First-principles data

* B2F2O3Sn in P31m, self-trapped hole polaron: r2SCAN+rVV10 trapping energy E_trap 0.83 eV, energy level above the valence band maximum 2.10 eV, distortion energy E_dist 1.27 eV, hopping barrier 0.39 eV
* silver copper sulfide in Cmcm, self-trapped hole polaron: r2SCAN (remark: no self-trapped carrier was found) trapping energy E_trap 0.00 eV
* Ag2F8Zn3 in C2/m, excess electron self-trapped as a small polaron: r2SCAN (remark: no self-trapped carrier was found) trapping energy E_trap 0.00 eV
* TlAlGeS3 in P21/m, self-trapped hole: r2SCAN (remark: no self-trapped carrier was found) trapping energy E_trap 0.00 eV
* Ag2SnTe4Zn in I-4, excess electron self-trapped as a small polaron: r2SCAN+rVV10 (remark: no self-trapped carrier was found) trapping energy E_trap 0.00 eV
* DyPSSe3 in P-1, self-trapped hole polaron: r2SCAN+rVV10 trapping energy E_trap 0.25 eV, energy level above the valence band maximum 0.82 eV, distortion energy E_dist 0.57 eV
* ruthenium tetracarbonyl in Ibam, excess electron self-trapped as a small polaron: r2SCAN+rVV10 trapping energy E_trap 0.48 eV, level depth from the CBM (E_CBM − E) 1.26 eV, distortion energy E_dist 0.78 eV, hopping barrier 0.14 eV
* B10H4K4O19 in C2/c, excess electron self-trapped as a small polaron: r2SCAN (remark: the carrier may be free) trapping energy E_trap 1.06 eV, level depth from the CBM (E_CBM − E) 4.08 eV, distortion energy E_dist 3.02 eV
* GeI6K2O18 in R-3, self-trapped hole polaron: r2SCAN trapping energy E_trap 0.50 eV, energy level above the valence band maximum 2.01 eV, distortion energy E_dist 1.51 eV
* cobalt phosphoselenide in Pbca, excess electron self-trapped as a small polaron: r2SCAN (remark: no self-trapped carrier was found) trapping energy E_trap 0.00 eV
* tin telluride in Pnma, self-trapped hole polaron: r2SCAN+rVV10 (remark: no self-trapped carrier was found) trapping energy E_trap 0.00 eV
* BaLa2PtO5 in P4/mbm, self-trapped hole: r2SCAN trapping energy E_trap 0.37 eV, energy level above the valence band maximum 1.04 eV, distortion energy E_dist 0.67 eV, hopping barrier 0.17 eV
* Mg4Se6Sn in Cc, excess electron self-trapped as a small polaron: r2SCAN+rVV10 (remark: no self-trapped carrier was found) trapping energy E_trap 0.00 eV
* TiS3 in P21/m, self-trapped electron: r2SCAN+rVV10 (remark: no self-trapped carrier was found) trapping energy E_trap 0.00 eV
* rhombohedral alite (tricalcium silicate), self-trapped hole polaron: r2SCAN (remark: The perfect crystal gains by a distortion that a defect or a carrier set off in another calculation, so it is probably unstable at 0 K, and these numbers are for the undistorted form) trapping energy E_trap 1.07 eV, energy level above the valence band maximum 2.32 eV, distortion energy E_dist 1.25 eV
* kesterite-type CZTS, excess electron self-trapped as a small polaron: r2SCAN (remark: no self-trapped carrier was found) trapping energy E_trap 0.00 eV
* minrecordite C2CaO6Zn, excess electron self-trapped as a small polaron: r2SCAN trapping energy E_trap 0.84 eV, level depth from the CBM (E_CBM − E) 3.11 eV, distortion energy E_dist 2.27 eV, hopping barrier 0.55 eV
* ZnBr2 in I41/acd, self-trapped hole: r2SCAN+rVV10 trapping energy E_trap 0.34 eV, energy level above the valence band maximum 1.38 eV, distortion energy E_dist 1.04 eV
* CaO6Sr2W in P21/c, excess electron self-trapped as a small polaron: r2SCAN trapping energy E_trap 0.39 eV, level depth from the CBM (E_CBM − E) 1.32 eV, distortion energy E_dist 0.93 eV, hopping barrier 0.20 eV
* BeCdGe2P4 in I-4, self-trapped electron: r2SCAN (remark: no self-trapped carrier was found) trapping energy E_trap 0.00 eV
* CaGeO3 in P-1, self-trapped electron: r2SCAN trapping energy E_trap 0.34 eV, level depth from the CBM (E_CBM − E) 2.59 eV, distortion energy E_dist 2.25 eV
* KLi4NbO5 in P-1, excess electron self-trapped as a small polaron: r2SCAN trapping energy E_trap 0.87 eV, level depth from the CBM (E_CBM − E) 1.99 eV, distortion energy E_dist 1.12 eV
* scheelite strontium tungstate, self-trapped hole polaron: r2SCAN trapping energy E_trap 0.54 eV, energy level above the valence band maximum 1.78 eV, distortion energy E_dist 1.24 eV
* BiO11Sr2V3 in P-1, excess electron self-trapped as a small polaron: r2SCAN trapping energy E_trap 0.73 eV, level depth from the CBM (E_CBM − E) 1.74 eV, distortion energy E_dist 1.01 eV, hopping barrier 0.31 eV
* BiRhSe in P213, excess electron self-trapped as a small polaron: r2SCAN (remark: no self-trapped carrier was found) trapping energy E_trap 0.00 eV
* Bi7Ta3O18 in P1, self-trapped electron: r2SCAN trapping energy E_trap 0.36 eV, level depth from the CBM (E_CBM − E) 1.60 eV, distortion energy E_dist 1.24 eV
* CoGeTe in Pbca, self-trapped hole polaron: r2SCAN (remark: no self-trapped carrier was found) trapping energy E_trap 0.00 eV
* Be2SSe in I-42d, self-trapped hole polaron: r2SCAN (remark: no self-trapped carrier was found) trapping energy E_trap 0.00 eV
* SrGa2O4 in P21/c, self-trapped hole: r2SCAN trapping energy E_trap 1.20 eV, energy level above the valence band maximum 2.88 eV, distortion energy E_dist 1.68 eV
* antiperovskite GeOSr3 in Pnma, self-trapped hole polaron: r2SCAN+rVV10 (remark: no self-trapped carrier was found) trapping energy E_trap 0.00 eV
* chalcopyrite AlAs2Ga, excess electron self-trapped as a small polaron: r2SCAN (remark: no self-trapped carrier was found) trapping energy E_trap 0.00 eV
* CaTe2 in Pa-3, excess electron self-trapped as a small polaron: r2SCAN+rVV10 trapping energy E_trap 0.52 eV, level depth from the CBM (E_CBM − E) 1.17 eV, distortion energy E_dist 0.65 eV, hopping barrier 0.29 eV